Relaxed structures from a DFT study of the reaction Si-H + HBr → Si-Br + H2 of one molecule with one Si-H bond in hydrogenated amorphous silicon, with 10% H (modelled as H12Si108)

They can include metastable forms, forms that only their symmetry keeps from distorting, and reference structures, such as a clean host or a free molecule. Many lattices were held, and may come from another functional. Learned potentials proposed many of the starting structures, and made any amorphous part.

A cell of the film with the gas or its products, at a minimum along the reaction's path (1 Br, 13 H and 108 Si atoms), relaxed in r2SCAN+rVV10:
122
Lattice="12.8895 0.1706 -0.2173 0.1676 13.565 -0.2378 -0.2162 -0.2357 13.3633" pbc="T T T"
Si 12.374 2.036 -0.188
Si 4.012 8.903 0.083
Si 4.777 13.171 0.146
Si 11.509 10.607 0.156
Si 6.187 6.097 0.336
Si 8.442 5.232 0.509
H 10.997 6.971 0.475
Si 9.542 7.281 0.581
Si 0.886 11.053 0.638
H 11.27 13.43 0.997
Si 3.149 3.304 1.189
H 1.854 4.053 1.218
Si 7.209 9.854 1.154
Si 8.549 13.263 1.175
Si 6.551 12.069 1.286
Si 5.681 8.111 1.494
Si 7.122 1.759 1.687
Si 11.986 0.943 1.807
Si 4.822 4.846 1.761
Si 2.777 10.006 1.767
Br 0.234 7.599 1.933
Si 3.176 13.309 1.876
Si 0.942 12.815 2.126
Si 9.096 8.978 2.221
Si 8.192 3.72 2.292
Si 10.88 10.493 2.476
H 2.411 6.576 2.677
H 10.809 6.403 2.88
Si 3.374 1.792 2.98
Si 9.663 12.53 3.121
H 12.812 4.621 3.185
Si 2.17 8.167 3.165
Si 3.902 11.57 3.252
Si 3.769 6.085 3.393
Si 6.449 4.676 3.502
Si 6.014 12.517 3.498
Si 5.603 1.37 3.562
Si 10.7 0.986 3.718
Si 4.848 8.161 3.749
Si 9.363 2.82 4.101
Si 10.472 6.648 4.31
Si 8.622 8.095 4.337
Si 12.402 10.322 4.344
Si 0.666 12.223 4.423
Si 6.642 6.843 4.546
Si 7.976 11.953 4.682
Si 0.42 4.576 4.809
Si 2.736 4.645 5.037
Si 2.713 2.242 5.188
Si 5.925 3.127 5.172
Si 1.08 8.33 5.235
Si 2.832 11.963 5.259
Si 12.155 0.638 5.427
Si 10.086 4.621 5.355
Si 12.47 6.773 5.475
Si 7.911 2.119 5.802
Si 8.62 9.979 5.806
Si 0.488 2.501 5.94
H 11.241 4.153 6.186
Si 10.932 10.637 6.157
Si 7.733 13.544 6.377
Si 3.361 0.425 6.648
Si 6.746 6.256 6.808
Si 11.363 12.883 6.846
Si 3.323 10.355 6.882
Si 2.768 8.05 6.987
Si 5.308 4.437 7.119
Si 8.796 5.199 7.146
Si 3.259 5.587 7.111
Si 5.613 13.467 7.416
Si 12.07 7.243 7.78
Si 8.351 3.066 7.851
Si 12.106 9.591 7.877
Si 7.368 10.018 7.864
Si 5.269 11.199 8.011
Si 9.414 13.281 8.017
Si 1.278 10.632 8.155
Si 0.802 2.838 8.261
Si 6.645 7.868 8.536
Si 0.342 12.721 8.513
Si 1.91 0.789 8.606
Si 10.143 6.205 8.711
Si 6.293 3.283 8.919
Si 2.114 4.658 9.025
Si 9.76 1.823 9.172
Si 8.944 11.259 9.237
Si 2.556 7.935 9.39
Si 5.497 1.155 9.647
Si 11.854 2.916 9.556
Si 0.769 6.469 9.625
Si 8.253 6.884 9.891
Si 11.105 10.402 9.857
Si 4.839 7.56 10.043
Si 2.188 10.06 10.189
Si 4.33 10.954 10.173
Si 12.312 12.43 10.398
Si 7.191 4.818 10.454
Si 10.873 4.886 10.536
Si 3.276 0.949 10.571
H 12.534 2.144 10.648
Si 3.323 4.517 11.176
Si 8.968 1.713 11.336
Si 12.275 6.684 11.322
Si 8.073 11.805 11.331
Si 6.951 0.46 11.396
Si 5.302 5.72 11.417
Si 3.412 12.544 11.531
Si 5.091 9.308 11.559
Si 11.044 8.817 11.652
Si 8.947 4.033 11.802
Si 8.834 8.05 11.847
Si 10.803 0.349 11.932
Si 1.307 11.5 11.85
H 2.359 5.284 12.034
Si 7.274 9.752 12.213
Si 3.617 2.492 12.34
H 0.149 6.158 12.765
Si 9.842 12.261 12.852
H 2.824 7.612 13.002
Si 5.58 1.332 13.123
H 0.723 1.508 13.07
H 11.758 3.232 13.079

A cell of the film with the gas or its products, at a minimum along the reaction's path (1 Br, 13 H and 108 Si atoms), relaxed in r2SCAN+rVV10:
122
Lattice="12.8895 0.1706 -0.2173 0.1676 13.565 -0.2378 -0.2162 -0.2357 13.3633" pbc="T T T"
Br 12.435 4.173 0.103
Si 4.025 8.984 0.098
Si 11.51 10.712 0.175
Si 4.833 13.262 0.161
Si 11.427 2.196 0.272
Si 6.259 6.191 0.341
Si 8.52 5.323 0.513
H 11.103 7.184 0.584
Si 9.619 7.381 0.617
H 10.039 2.565 0.687
Si 0.901 11.085 0.673
H 11.34 13.369 1.127
Si 3.271 3.388 1.223
Si 7.237 9.947 1.173
Si 8.574 13.351 1.229
H 2.012 4.172 1.285
Si 6.582 12.154 1.32
Si 5.714 8.201 1.483
Si 7.153 1.85 1.72
Si 4.89 4.974 1.791
Si 2.765 10.007 1.817
Si 3.244 13.39 1.892
Si 12.036 0.884 1.99
Si 1.042 12.839 2.162
Si 8.247 3.809 2.301
Si 9.105 9.057 2.253
Si 10.895 10.561 2.503
H 10.975 6.616 2.908
Si 3.411 1.868 3.012
H 12.806 4.713 3.247
Si 9.664 12.576 3.181
Si 3.598 6.175 3.277
Si 3.912 11.637 3.261
Si 2.538 8.204 3.37
Si 6.505 4.776 3.507
Si 6.027 12.579 3.53
Si 5.635 1.441 3.592
Si 4.94 8.184 3.737
Si 10.7 0.994 3.84
Si 9.416 2.892 4.101
Si 10.544 6.771 4.331
Si 8.66 8.178 4.374
Si 12.437 10.395 4.372
Si 0.705 12.293 4.466
Si 6.691 6.908 4.601
Si 7.973 12.005 4.722
Si 0.446 4.648 4.861
Si 2.763 4.736 5.019
Si 2.742 2.333 5.219
Si 5.954 3.229 5.169
Si 1.116 8.429 5.228
Si 10.125 4.719 5.331
Si 2.871 12.038 5.286
Si 12.201 0.695 5.507
Si 12.531 6.86 5.531
Si 7.936 2.215 5.788
Si 8.655 10.055 5.85
Si 0.518 2.573 5.985
H 11.264 4.26 6.188
Si 10.969 10.719 6.185
Si 7.594 0.076 6.617
Si 3.389 0.507 6.67
Si 6.772 6.344 6.856
Si 3.353 10.44 6.917
Si 11.408 12.948 6.917
Si 2.789 8.135 7.014
Si 5.329 4.524 7.121
Si 8.838 5.306 7.132
Si 3.28 5.676 7.102
Si 5.477 -0.013 7.666
Si 8.383 3.171 7.826
Si 12.114 7.349 7.823
Si 12.148 9.694 7.911
Si 7.405 10.109 7.9
Si 5.305 11.287 8.033
Si 9.436 13.386 8.024
Si 1.315 10.736 8.2
Si 0.835 2.924 8.306
Si 1.944 0.878 8.638
Si 6.677 7.966 8.572
Si 0.376 12.821 8.59
Si 10.175 6.305 8.713
Si 6.325 3.369 8.915
Si 2.15 4.752 9.041
Si 9.804 1.942 9.129
Si 8.972 11.375 9.262
Si 2.596 8.017 9.413
Si 11.889 3.013 9.607
Si 5.517 1.241 9.651
Si 0.81 6.562 9.661
Si 8.291 6.974 9.909
Si 11.137 10.539 9.881
Si 4.873 7.651 10.069
Si 2.233 10.138 10.219
Si 4.372 11.043 10.197
Si 7.214 4.909 10.448
Si 10.901 5.001 10.547
Si 12.381 12.54 10.491
Si 3.311 1.034 10.598
H 12.509 2.228 10.726
Si 3.365 4.609 11.194
Si 8.954 1.809 11.251
Si 12.291 6.828 11.338
Si 6.962 0.54 11.393
Si 5.342 5.813 11.436
Si 8.079 11.888 11.352
Si 11.058 8.942 11.65
Si 5.118 9.394 11.586
Si 3.457 12.624 11.561
Si 8.966 4.124 11.784
Si 10.759 0.455 11.928
Si 8.871 8.136 11.873
Si 1.371 11.548 11.905
H 2.391 5.357 12.056
Si 7.301 9.83 12.234
Si 3.68 2.587 12.353
H 0.157 6.391 12.814
Si 9.827 12.366 12.878
H 0.807 0.708 13.03
H 2.869 7.673 13.001
H 1.261 1.307 13.069
Si 5.634 1.426 13.139

A cell of the film after the reaction, with the volatile product taken out (1 Br, 11 H and 108 Si atoms), relaxed in r2SCAN+rVV10:
120
Lattice="12.8895 0.1706 -0.2173 0.1676 13.565 -0.2378 -0.2162 -0.2357 13.3633" pbc="T T T"
Br 12.598 4.106 -0.013
Si 4.026 8.981 0.102
Si 11.486 2.2 0.241
Si 11.508 10.706 0.175
Si 4.832 13.259 0.164
Si 6.259 6.19 0.344
Si 8.519 5.322 0.516
H 11.104 7.178 0.583
Si 9.621 7.379 0.619
H 10.124 2.648 0.662
Si 0.899 11.077 0.675
H 11.341 13.382 1.112
Si 3.269 3.389 1.247
Si 7.238 9.946 1.173
Si 8.574 13.352 1.227
Si 6.583 12.153 1.323
H 2.034 4.202 1.352
Si 5.716 8.2 1.488
Si 7.15 1.85 1.716
Si 4.899 4.969 1.799
Si 2.765 10.002 1.82
Si 3.242 13.389 1.892
Si 12.045 0.888 1.978
Si 1.041 12.833 2.158
Si 8.248 3.807 2.303
Si 9.105 9.056 2.254
Si 10.894 10.561 2.503
H 10.973 6.615 2.911
Si 3.415 1.862 3.024
H 12.812 4.719 3.242
Si 9.666 12.581 3.178
Si 3.608 6.175 3.284
Si 3.911 11.637 3.262
Si 2.54 8.199 3.374
Si 6.511 4.777 3.513
Si 6.029 12.577 3.533
Si 5.641 1.438 3.596
Si 4.944 8.191 3.743
Si 10.708 1 3.831
Si 9.417 2.89 4.103
Si 10.543 6.771 4.334
Si 8.659 8.179 4.376
Si 12.436 10.395 4.371
Si 0.705 12.292 4.465
Si 6.691 6.909 4.605
Si 7.976 12.008 4.724
Si 0.447 4.65 4.858
Si 2.764 4.737 5.024
Si 2.743 2.333 5.226
Si 5.957 3.229 5.173
Si 1.116 8.428 5.23
Si 10.124 4.72 5.334
Si 2.87 12.038 5.287
Si 12.201 0.696 5.502
Si 12.529 6.86 5.532
Si 7.938 2.213 5.792
Si 8.654 10.055 5.851
Si 0.516 2.574 5.982
H 11.262 4.261 6.19
Si 10.967 10.717 6.184
Si 7.588 0.076 6.62
Si 3.385 0.506 6.674
Si 6.77 6.345 6.86
Si 3.35 10.441 6.919
Si 11.403 12.949 6.912
Si 2.786 8.137 7.02
Si 5.328 4.525 7.125
Si 8.835 5.304 7.135
Si 3.277 5.676 7.109
Si 5.471 -0.012 7.671
Si 8.38 3.17 7.83
Si 12.11 7.348 7.824
Si 12.145 9.693 7.911
Si 7.401 10.108 7.901
Si 5.301 11.287 8.037
Si 9.432 13.383 8.024
Si 1.312 10.737 8.2
Si 0.83 2.925 8.303
Si 1.937 0.878 8.638
Si 6.674 7.965 8.576
Si 0.369 12.82 8.586
Si 10.173 6.303 8.716
Si 6.322 3.369 8.918
Si 2.145 4.751 9.046
Si 9.796 1.936 9.133
Si 8.968 11.373 9.262
Si 2.592 8.022 9.422
Si 11.884 3.007 9.601
Si 5.505 1.246 9.655
Si 0.806 6.562 9.662
Si 8.289 6.973 9.911
Si 11.132 10.537 9.88
Si 4.87 7.648 10.074
Si 2.226 10.145 10.224
Si 4.369 11.042 10.2
Si 7.214 4.908 10.451
Si 10.9 4.995 10.548
Si 12.373 12.541 10.486
Si 3.295 1.035 10.602
H 12.512 2.21 10.707
Si 3.355 4.606 11.203
Si 8.946 1.807 11.257
Si 12.286 6.827 11.338
Si 6.951 0.542 11.395
Si 5.338 5.807 11.439
Si 8.074 11.891 11.351
Si 11.053 8.939 11.649
Si 5.117 9.393 11.589
Si 3.453 12.626 11.564
Si 8.966 4.121 11.788
Si 10.756 0.45 11.924
Si 8.868 8.133 11.876
Si 1.362 11.561 11.911
H 2.387 5.372 12.057
Si 7.301 9.83 12.234
Si 3.642 2.581 12.369
H 0.152 6.396 12.815
Si 9.826 12.363 12.877
H 2.872 7.669 13.005
Si 5.618 1.429 13.142

A cell of the film with the gas or its products, at a minimum along the reaction's path (1 Br, 13 H and 108 Si atoms), relaxed in r2SCAN+rVV10:
122
Lattice="12.8895 0.1706 -0.2173 0.1676 13.565 -0.2378 -0.2162 -0.2357 13.3633" pbc="T T T"
H 0.842 1.676 0.095
Si 12.258 1.956 0.068
H 11.763 3.354 0.131
Si 4.029 8.949 0.093
Si 11.506 10.638 0.169
Si 4.791 13.234 0.159
Si 6.273 6.152 0.342
Si 8.531 5.274 0.525
H 11.098 7.144 0.582
Si 9.615 7.34 0.615
Si 0.89 11.038 0.669
H 11.229 13.172 1.113
Si 3.254 3.357 1.237
Si 7.232 9.912 1.166
Si 8.557 13.286 1.21
H 1.96 4.094 1.334
Si 6.547 12.115 1.299
Si 5.718 8.164 1.48
Si 7.162 1.793 1.716
Si 4.878 4.945 1.779
Si 2.759 9.974 1.802
Si 11.875 0.735 1.927
Si 3.165 13.372 1.867
Si 0.965 12.783 2.182
Si 8.236 3.76 2.306
Si 9.093 9.011 2.252
Si 10.887 10.507 2.501
H 10.946 6.556 2.91
Si 3.419 1.824 3.001
H 12.811 4.684 3.195
Si 3.865 11.628 3.239
Si 9.629 12.511 3.172
Si 3.6 6.154 3.264
Si 2.538 8.178 3.361
Si 6.485 4.733 3.5
Si 5.994 12.533 3.51
Si 5.636 1.389 3.58
Si 4.943 8.166 3.734
Si 10.648 0.948 3.828
Si 9.392 2.856 4.115
Si 10.533 6.723 4.337
Si 8.648 8.13 4.373
Si 12.421 10.344 4.372
Si 0.69 12.236 4.478
Si 6.676 6.864 4.595
Si 7.933 11.944 4.702
Si 0.443 4.608 4.814
Si 2.757 4.705 4.994
Si 2.756 2.3 5.204
Si 5.92 3.188 5.164
Si 1.113 8.392 5.217
Si 10.126 4.671 5.345
Si 2.859 12.008 5.287
Si 12.186 0.66 5.47
Si 12.536 6.813 5.507
Si 7.899 2.166 5.782
Si 8.639 10.01 5.843
Si 0.523 2.532 5.934
H 11.266 4.214 6.201
Si 10.953 10.68 6.181
Si 7.561 0.02 6.589
Si 3.376 0.481 6.673
Si 6.762 6.306 6.851
Si 3.35 10.409 6.91
Si 11.395 12.922 6.897
Si 2.785 8.109 7.005
Si 5.304 4.5 7.118
Si 8.824 5.256 7.136
Si 3.257 5.654 7.076
Si 5.462 -0.043 7.672
Si 8.297 3.134 7.824
Si 12.135 7.299 7.802
Si 12.145 9.645 7.894
Si 7.386 10.069 7.888
Si 5.293 11.256 8.037
Si 9.4 13.308 7.989
Si 1.31 10.699 8.191
Si 0.832 2.907 8.252
Si 1.927 0.858 8.644
Si 6.672 7.931 8.561
Si 0.365 12.781 8.575
Si 10.179 6.291 8.68
Si 6.27 3.358 8.934
Si 2.169 4.733 9.035
Si 9.669 1.857 9.117
Si 8.955 11.314 9.247
Si 11.723 2.989 9.355
Si 2.604 7.992 9.411
Si 5.524 1.208 9.667
Si 0.823 6.532 9.666
Si 8.312 6.957 9.883
Si 11.117 10.473 9.856
Si 4.887 7.63 10.072
Si 2.228 10.112 10.216
Si 4.36 11.03 10.201
H 12.279 2.037 10.442
Si 7.304 4.874 10.416
Si 10.888 4.956 10.502
Si 12.344 12.47 10.457
Si 3.311 1.04 10.606
Si 3.522 4.616 11.146
Si 9.009 1.755 11.325
H 0.069 2.639 11.315
Si 12.273 6.789 11.327
Si 8.086 11.85 11.339
Si 6.983 0.51 11.414
Si 5.474 5.803 11.409
Si 11.046 8.894 11.637
Si 5.114 9.379 11.584
Si 3.421 12.619 11.551
Si 9.011 4.075 11.803
Si 8.862 8.094 11.87
Si 1.339 11.526 11.895
Si 10.811 0.38 11.976
Br 0.828 3.739 12.035
H 2.696 5.567 11.967
Si 7.3 9.797 12.227
Si 3.701 2.596 12.369
H 0.074 6.362 12.839
Si 9.833 12.293 12.878
H 2.867 7.647 12.993
Si 5.629 1.383 13.15

A cell of the film with the gas or its products, at a minimum along the reaction's path (1 Br, 13 H and 108 Si atoms), relaxed in r2SCAN+rVV10:
122
Lattice="12.8895 0.1706 -0.2173 0.1676 13.565 -0.2378 -0.2162 -0.2357 13.3633" pbc="T T T"
H 12.054 3.65 0.023
Si 4.027 8.977 0.047
Si 11.533 10.696 0.142
Si 4.828 13.24 0.109
H 1.692 1.176 0.229
Si 11.435 2.321 0.247
Si 6.234 6.17 0.289
Si 8.495 5.306 0.471
H 11.088 7.125 0.538
Si 9.608 7.357 0.57
Si 0.916 11.105 0.631
H 10.04 2.59 0.732
Si 3.226 3.358 1.117
H 1.904 4.057 1.128
Si 7.242 9.925 1.126
H 11.367 13.417 1.065
Si 8.582 13.318 1.181
Si 6.581 12.132 1.264
Si 5.712 8.184 1.432
Si 7.177 1.821 1.669
Si 4.837 4.956 1.722
Si 2.77 10.007 1.765
Si 12.053 0.938 1.929
Si 3.259 13.351 1.867
Si 1.039 12.854 2.131
Si 9.111 9.038 2.207
Si 8.24 3.791 2.258
Si 10.906 10.539 2.463
Si 3.437 1.855 2.922
H 10.981 6.614 2.87
H 12.85 4.782 3.138
Si 9.674 12.553 3.129
Si 3.581 6.171 3.221
Si 3.931 11.603 3.229
Si 2.534 8.205 3.321
Si 6.471 4.748 3.441
Si 5.653 1.422 3.53
Si 6.039 12.562 3.479
Si 4.937 8.165 3.684
Si 10.704 0.976 3.776
Si 9.42 2.875 4.057
Si 10.546 6.759 4.292
Si 8.655 8.157 4.326
Si 12.44 10.379 4.336
Si 0.705 12.275 4.419
Si 6.684 6.88 4.544
Si 7.987 11.99 4.671
Si 0.452 4.658 4.77
Si 2.768 4.729 4.964
Si 2.766 2.321 5.122
Si 5.959 3.204 5.122
Si 1.121 8.421 5.186
Si 2.874 12.021 5.237
Si 10.142 4.701 5.288
Si 12.2 0.679 5.446
Si 12.535 6.851 5.488
Si 7.949 2.203 5.753
Si 0.531 2.555 5.836
Si 8.659 10.037 5.804
Si 10.974 10.707 6.149
H 11.277 4.246 6.152
Si 7.607 0.058 6.567
Si 3.391 0.5 6.597
Si 6.774 6.322 6.803
Si 3.354 10.435 6.878
Si 11.421 12.942 6.874
Si 3.29 5.669 7.047
Si 2.791 8.129 6.974
Si 5.335 4.499 7.077
Si 8.847 5.293 7.085
Si 5.485 -0.025 7.6
Si 8.417 3.154 7.794
Si 12.129 7.351 7.785
Si 12.165 9.698 7.877
Si 7.407 10.095 7.852
Si 5.311 11.28 7.986
Si 9.444 13.357 7.982
Si 0.848 2.939 8.136
Si 1.325 10.745 8.166
Si 6.656 7.955 8.511
Si 1.952 0.887 8.556
Si 10.151 6.363 8.646
Si 0.382 12.829 8.556
Si 6.349 3.35 8.869
Si 2.159 4.737 8.973
Si 9.826 1.897 9.118
Si 8.987 11.343 9.222
Si 11.865 3.154 9.399
Si 2.587 8.002 9.374
Si 5.555 1.214 9.589
Si 0.814 6.531 9.63
Si 8.27 6.985 9.86
Si 11.164 10.536 9.86
Si 4.865 7.64 10.019
Si 2.239 10.127 10.181
Si 4.382 11.028 10.15
Si 7.221 4.906 10.396
Si 3.352 1.026 10.506
Si 10.849 5.039 10.465
Si 12.377 12.57 10.468
Si 3.38 4.578 11.122
Si 8.972 1.791 11.239
Si 6.982 0.514 11.346
Br 0.412 2.379 11.316
Si 12.304 6.774 11.317
Si 8.101 11.869 11.309
Si 5.341 5.798 11.378
Si 5.13 9.38 11.538
Si 3.461 12.625 11.491
Si 11.087 8.918 11.626
Si 8.963 4.109 11.744
Si 8.888 8.127 11.826
Si 1.375 11.554 11.851
Si 10.772 0.47 11.974
H 2.401 5.324 11.981
Si 7.312 9.816 12.188
Si 3.725 2.558 12.279
H 0.123 6.241 12.798
Si 9.843 12.337 12.843
H 2.871 7.668 12.947
Si 5.653 1.394 13.093
H 1.025 0.504 13.178

A cell of the film after the reaction, with the volatile product taken out (1 Br, 11 H and 108 Si atoms), relaxed in r2SCAN+rVV10:
120
Lattice="12.8895 0.1706 -0.2173 0.1676 13.565 -0.2378 -0.2162 -0.2357 13.3633" pbc="T T T"
H 12.025 3.669 0.006
Si 4.025 8.976 0.046
Si 11.526 10.694 0.135
Si 4.838 13.244 0.102
Si 11.417 2.336 0.231
Si 6.228 6.168 0.29
Si 8.488 5.308 0.472
H 11.087 7.12 0.538
Si 9.608 7.355 0.57
Si 0.909 11.1 0.622
H 10.031 2.59 0.747
Si 3.207 3.351 1.114
H 1.886 4.054 1.119
Si 7.242 9.923 1.124
H 11.369 13.432 1.054
Si 8.582 13.319 1.18
Si 6.585 12.131 1.265
Si 5.71 8.183 1.432
Si 7.173 1.82 1.667
Si 4.825 4.95 1.717
Si 2.765 10.007 1.761
Si 3.254 13.375 1.837
Si 12.064 0.957 1.901
Si 1.039 12.867 2.095
Si 9.111 9.038 2.205
Si 8.231 3.792 2.256
Si 10.905 10.541 2.458
Si 3.427 1.864 2.929
H 10.988 6.621 2.87
Si 9.684 12.563 3.126
H 12.846 4.765 3.165
Si 3.578 6.171 3.221
Si 3.919 11.624 3.207
Si 2.535 8.208 3.323
Si 6.462 4.746 3.438
Si 5.646 1.426 3.528
Si 6.037 12.565 3.476
Si 4.937 8.161 3.684
Si 10.72 0.992 3.759
Si 9.418 2.877 4.05
Si 10.548 6.762 4.291
Si 8.655 8.157 4.324
Si 12.445 10.392 4.326
Si 0.707 12.295 4.397
Si 6.685 6.877 4.543
Si 7.992 11.996 4.665
Si 0.458 4.66 4.793
Si 2.774 4.733 4.971
Si 2.761 2.324 5.134
Si 5.962 3.202 5.125
Si 1.12 8.428 5.186
Si 2.87 12.029 5.225
Si 10.139 4.703 5.278
Si 12.199 0.688 5.442
Si 12.534 6.858 5.493
Si 7.955 2.202 5.751
Si 8.659 10.04 5.797
Si 0.529 2.562 5.87
H 11.277 4.243 6.135
Si 10.977 10.707 6.14
Si 7.612 0.058 6.566
Si 3.395 0.499 6.595
Si 6.784 6.318 6.803
Si 3.35 10.439 6.868
Si 11.42 12.941 6.865
Si 2.791 8.133 6.976
Si 5.343 4.497 7.08
Si 8.858 5.289 7.086
Si 3.298 5.669 7.056
Si 5.489 -0.029 7.595
Si 8.434 3.149 7.791
Si 12.129 7.349 7.792
Si 7.408 10.094 7.847
Si 12.161 9.698 7.875
Si 5.308 11.277 7.982
Si 9.448 13.356 7.982
Si 0.857 2.928 8.176
Si 1.322 10.744 8.161
Si 6.673 7.95 8.513
Si 1.962 0.875 8.558
Si 0.378 12.827 8.551
Si 10.172 6.329 8.662
Si 6.364 3.345 8.866
Si 2.165 4.738 8.983
Si 9.835 1.891 9.128
Si 8.985 11.341 9.217
Si 2.59 8.012 9.379
Si 11.896 3.107 9.472
Si 5.559 1.212 9.581
Si 0.819 6.536 9.633
Si 8.285 6.972 9.861
Si 11.161 10.535 9.856
Si 4.872 7.641 10.017
Si 4.378 11.032 10.149
Si 2.233 10.139 10.182
Si 7.223 4.902 10.398
Si 3.362 1.025 10.502
Si 10.871 5.013 10.497
Si 12.364 12.575 10.462
Si 3.379 4.579 11.131
Si 8.954 1.785 11.237
Si 6.973 0.505 11.34
Si 12.31 6.778 11.323
Si 8.095 11.863 11.304
Br 0.447 2.258 11.388
Si 5.342 5.799 11.376
Si 5.126 9.382 11.535
Si 3.461 12.632 11.493
Si 11.082 8.916 11.622
Si 8.957 4.102 11.75
Si 8.887 8.121 11.826
Si 1.365 11.576 11.852
Si 10.754 0.469 11.972
H 2.403 5.327 11.992
Si 7.31 9.811 12.185
Si 3.72 2.554 12.28
H 0.137 6.262 12.805
Si 9.833 12.333 12.838
H 2.871 7.665 12.945
Si 5.654 1.398 13.089
